Simulation summary

DLPNO-CCSD(T)/CBS//B3LYP-D4 plus ωB97M-V/SMD solvation predicts that Si–O bond cleavage by HCl in the low-k organosilicate cluster model Si(CH3)(OH)2-OSiH3 in aqueous solution (3 further explicit waters, etchant at 1 mol/L, its parts already together, associative path) (remark: this method missed its lab check; in ωB97M-V/SMD it lies below a neighboring minimum, so is no barrier from that side) has a Gibbs energy of the Si–O cleavage transition state (TS2) at 25 °C measured from the reactants at infinite separation of 83.2 kJ/mol. PBEsol ΔSCF on r²SCAN+rVV10 geometries predicts that a Zn atom (in CH3Zn; bonded to C, and to 3 Cu of the surface) of reacted ZnMe2 (split into CH3Zn (on Cu) and CH3 (on Cu)) on bare Cu(111) (coverage 1.14 per nm²) (remark: not checked against measurements; other products may be lower) has a core-level Zn 2p3/2 binding-energy shift (relative to Zn bonded to 2 C in gaseous ZnMe2, after adding the adsorbate-free surface's work function) of -2.47 eV. rev-vdW-DF2 gives CHOH adsorbed on Ru(0001) precovered with 3.9 O per nm² (1.02 nm² cell) (remark: this method missed its lab check on clean surfaces; an adsorbed state may be short-lived) a change in adsorption energy relative to the clean surface (positive = weaker binding) of -0.02 eV. DD-PBE0 on HSE06 geometries predicts that a vacancy of Si next to interstitial O in 4H-SiC [P63mc] (4H polytype, charge -1, spin 1/2, on the hexagonal site of Si, about Cs symmetry, nucleus: Si with 4 C at 1.84 to 1.90 Å, 1.84 Å from the atom with the most spin) (remark: the isotropic part lacks core polarization) has an isotropic hyperfine interaction with the ²⁹Si nucleus of 26.2 MHz and an anisotropic part b of the silicon-29 hyperfine interaction (where A∥ = a + 2b) of 0.42 MHz. r²SCAN ΔSCF on r²SCAN+rVV10 geometries predicts that a surface Co atom (bonded to 6 Si, and to C of the adsorbate; 0.5 Å below the adsorbate-free surface's top heavy atom) beside reacted CF2 (split into CF (on Co and Si) and F (on Si)) on bare CoSi2(111) slab whose topmost trilayer is Si–Co–Si (coverage 0.91 per nm²) (remark: its lab check passed, but had no case like this; other products may be lower) has an EB(Co 2p3/2) − EB(substrate Co 2p3/2) of -0.28 eV, an initial-state contribution to the Co 2p3/2 core-level shift relative to the substrate peak of -0.05 eV and a Co 2p3/2 XPS shift due to final-state effects, measured from the substrate's own peak of -0.23 eV. r²SCAN molecular dynamics predicts that the recoil ejection of Cl from the surface of pristine W(110) after an uptake of 3.5 Cl atoms nm⁻² (kick along the outward normal to the Cl atom, which has 3 Cl-W bonds to the surface and is outermost, 0.85 nm² cell at 0 K, one trajectory after a recoil of 4.479 eV) has a PE gain (t = 10.5 fs) of 0.62 eV, a PE gain (t = 23.09 fs) of 1.65 eV, a PE gain (t = 38.09 fs) of 2.51 eV, a PE gain (t = 53.08 fs) of 3.04 eV, a PE gain (t = 74.73 fs) of 3.46 eV and a PE gain (t = 100.21 fs) of 3.67 eV. RPBE//r²SCAN+rVV10 gives the reaction Zr* + 4 F* + 4 HCOOH(g) → Zr vacancy + Zr(HCOO)4(g) + 4 HF(g) at a top Zr atom (originally bonded to already come out onto the surface, 6.4 Å from its site, and has 6 F) on F-covered monoclinic ZrO2(-111), 18.0 F atoms/nm² (in a rebuilt form of the surface, 1.33 nm² cell) (remark: r2SCAN+rVV10 missed its lab check on which materials etch; the surface has many rebuilt forms, and lower ones may exist; the surface is metastable, as it has a lower form) a ΔE_overall per atom removed of 2.75 eV. harmonic transition-state theory on optB88-vdW//rev-vdW-DF2 predicts that the reaction Ni(acac)* → Ni(CH3C(O)CHC(CH2)O)* + H* on Si-terminated NiSi2(111) (acac: acetylacetonate) (remark: the same calculation in rev-vdW-DF2 missed its lab check on barriers; the barrier may be far too high, as the path may not begin at the reactant's lowest pose) has a log10 of the forward rate coefficient in s⁻¹ at 200 °C of 0.4, a log10 of the forward rate coefficient in s⁻¹ at 300 °C of 2.6, a log10 of the forward rate coefficient in s⁻¹ at 400 °C of 4.2 and a log10 of the backward rate constant in site⁻¹ s⁻¹ at 300 °C and unit coverages of 1.5. r²SCAN+rVV10 gives hexagonal wurtzite Al0.67Sc0.33N with a cation-site Zn fraction of 2.08% and an anion-site O fraction of 2.08% (stress-free, one quasi-random Al31Sc16ZnN47O cell) a mean in-plane Born effective charge of Al (plane normal to c) of 2.64 e, a mean c-axis Born effective charge of Al of 2.78 e, a mean in-plane Born effective charge of Sc (plane normal to c) of 2.98 e, a mean c-axis Born effective charge of Sc of 3.30 e, a mean in-plane Born effective charge of Zn (plane normal to c) of 1.83 e and a mean c-axis Born effective charge of Zn of 1.81 e. harmonic transition-state theory on rev-vdW-DF2 predicts that the reaction Si3H8* + I* → SiH3SiH2SiH2* + HI* on Si-terminated tetragonal MoSi2(112) (remark: this method missed its lab check on barriers) has a log10(kf/s⁻¹) at 200 °C, per site at unit coverages of 1.2, a log10(kf/s⁻¹) at 300 °C, per site at unit coverages of 3.1, a log10(kf/s⁻¹) at 400 °C, per site at unit coverages of 4.5 and a log10 of the backward rate constant in site⁻¹ s⁻¹ at 300 °C and unit coverages of 8.4. rev-vdW-DF2 with HSE06 band edges predicts that an Al-on-Pb substitution (Al(Pb)) in ordered PbZr0.5Ti0.5O3 [R3m] (on the 3a site with 9 O neighbours at a mean 2.77 Å, with the pure elements as reservoirs) (remark: not checked against measurements) has a defect formation energy with EF halfway between the VBM and CBM of -1.96 eV and a stable charge state q at midgap EF of 1 e. r2SCAN gives a Zn atom (bonded to 5 O at 1.96 to 2.27 Å) in amorphous In-Ga-Zn oxide (In:Ga:Zn = 5:1:6) (defect-free, quenched sample 1) (remark: such values missed their lab check; a learned potential made the glass; the sign means little, as η is near 1) a C_Q(⁶⁷Zn) of -23.8 MHz and an asymmetry ηQ of the quadrupole coupling tensor of 0.97. PBEsol ΔSCF on HSE06 geometries predicts that an O atom (bonded to 2 Si at 1.61 Å with an angle of 157°; 3.5 Å from the defect's centre; 2.2 Å into the amorphous SiO2 from the interface) at a Si dangling bond (backed by three Si) with As in place of the Si (charge 0; 0.6 Å into the Si0.75Ge0.25 from the interface) in a stack of film of SiO2 on (001) Si0.75Ge0.25 fully strained to Si (remark: atoms' shifts narrowly missed their lab check; one small model of the interface; the alloy is an ordered stand-in) has an O 1s core-level shift with respect to the mean binding energy in the interior of a-SiO2 without the defect of -0.14 eV, an initial-state component of the O 1s binding-energy shift, referenced to the average peak position inside the pristine a-SiO2 of 0.12 eV and a ΔBE(O 1s), final-state component, w.r.t. avg. BE inside defect-free a-SiO2 of -0.26 eV. B2GP-PLYP-D3(BJ)//ωB97X-D3(BJ) predicts that the gas-phase ion-pair formation e⁻ + HfCp2(OH) → HfCp(OH)⁺ + Cp⁻ + e⁻ (remark: not checked against measurements) has a thermochemical threshold at 0 K of 8.70 eV. transition-state theory on ωB97M-V//r²SCAN+rVV10 predicts that Mo(CO)6 adsorbed on a full inhibitor layer of acetic acid (bound by AcOH + NH2* → C2H3O2* + NH3; 4.3 per nm²) on amorphous Si3N4 surface with 4.3 NH2 nm⁻² and 4.3 NH nm⁻² (1.16 nm² cell, gas at 10 Pa) (remark: not checked against measurements; one patch of a glass that a learned potential made; the slab has a lower form; with estimated vibrations) has a log10(equilibrium coverage) of the molecularly adsorbed species at 250 °C, as a fraction of sites and with reactions neglected of -6.8. r²SCAN+rVV10 on rescaled PBEsol geometries predicts that the (3 -1 1) surface plane of Rh [Fm-3m] (unreconstructed, vicinal to (100)) (remark: not checked against measurements) has an E_vac − EF of 4.86 eV. HSE06 on r²SCAN+rVV10 geometries gives h-BN-like AlN with 4.17% La substitution on the cation sublattice, layers constrained to be planar (stress-free, one quasi-random Al46La2N48 cell) (remark: not checked against measurements) a ΔEv relative to wurtzite (anion alignment) of 0.84 eV and a shift of the conduction band minimum from its wurtzite-phase value, referenced to the anions of 0.19 eV. PBEsol gives a vacant Ru site (Va(Ru)) in RuSi [Pm-3m] (remark: the same calculation in r2SCAN missed its lab check on diffusion in compounds) a migration energy barrier of 4.08 eV and a diffusion activation energy Q, E_f + Em, stoichiometric composition at 300 °C of 4.92 eV. r²SCAN on r²SCAN+rVV10 geometries predicts that one H2O molecule in a-SiOCN containing 11 at.% H (Si40O40N18C10H14 cell) (remark: not checked against measurements; the glass is a bond-switching model; for the intact gas, which may also react with the glass) has a median lowest-site insertion energy E_ins (5 cells, free-gas reference, negative = bound) of -0.57 eV. a mean-field microkinetic model on RPBE//rev-vdW-DF2 (worse than guessing on published processes) gives thermal ALD, film: IrAl, starting surface: IrAl(110), mixed Al/Ir termination, pulse sequence: Ir(CH2CHCH2)(CO)3, Al(C2H5)3 (doses: 10 Pa for 2 s then 100 Pa for 10 s, with 5 s purges) (remark: this model missed its lab check; growth from the precursor alone may be false; the model has no sink for the precursor's carbon, so any that stays limits growth; unlimited, CVD-like growth from an endless supply of gas, off the film's composition, with solid C favoured; not yet steady) a net growth per cycle of aluminum at a deposition temperature of 300 °C of 0.00 atoms/nm² and a net growth per cycle of iridium at a deposition temperature of 300 °C of 0.22 atoms/nm². r2SCAN predicts that an O atom (neighbours Ga at 1.83 Å (which has 3 O), Ga at 1.88 Å (5 O), Ga at 1.98 Å (5 O); 2.91 Å from the defect) at an O vacancy (charge +1; the missing O was bonded to 3 Ga; nearest metals Ga at 1.9 Å, Ga at 2.3 Å, Ga at 2.5 Å, Ga at 2.7 Å and Ga at 2.9 Å) in non-crystalline Ga2O3 (remark: not checked against measurements; a learned potential made the glass; the structure isn't a minimum in HSE06; this form is never the stable one in HSE06) has a Fermi contact coupling A_iso of ¹⁷O of -40.1 MHz, a smallest-magnitude principal value of the ¹⁷O hyperfine tensor of -27.0 MHz, a ¹⁷O hyperfine tensor eigenvalue of second-largest magnitude of -27.4 MHz and an oxygen-17 principal hyperfine parameter A of largest magnitude of -65.7 MHz. HSE06 gives a vacant N site (Va(N)) in w-AlN (net spin 0 μB at charge +3 and 1 μB at charge +2) a total mass-weighted distortion ΔQ (+3/+2) of 2.50 amu^½ Å and a ΔR_max between charge states +3 and +2 of 0.24 Å. LAK ΔSCF on r²SCAN geometries predicts that an O atom (neighbours Ga at 1.96 Å (which has 6 O), In at 2.10 Å (6 O), In at 2.14 Å (5 O); 2.59 Å from the defect) at interstitial H (charge -1; as H on metal; nearest metals In at 1.8 Å, In at 1.8 Å, Ga at 2.7 Å, Ga at 3.1 Å and In at 3.2 Å) in non-crystalline InGaZnO4 (remark: not checked against measurements; a learned potential made the glass; usually not the lowest form at this charge; without the cell's charged background, about 0.2 eV higher per unit of positive charge) has an O 1s binding energy relative to the average for oxygen in the defect-free film of -1.00 eV. r²SCAN+rVV10 predicts that B-doped zinc-blende GaN (25% of cations replaced) (stress-free, one quasi-random Ga36B12N48 cell) has an average AIM (Bader) charge of Ga of 1.65 e, an average AIM (Bader) charge of B of 2.20 e and an average AIM (Bader) charge of N of -1.78 e.